V_In + 2 H near the a-HfO2/a-In2O3 interface, a-In2O3 side of interface 1, d = 0.8 Å / r²SCAN (remark: one site in one model; not checked against measurements) / BE (positive if bound) vs. 2 separate interstitial H 4.9 Å into a-In2O3, EF at the a-In2O3 gap centre 0.30 eV / binding energy relative to 2 separated H interstitials 4.9 Å deep in amorphous In2O3 (positive for binding), with the Fermi level at the a-In2O3 CBM 0.42 eV